formula	space group	method	mean atomic volume [Å³/atom]
FeCo₄	Immm, #71	MEAM (force field)	11.2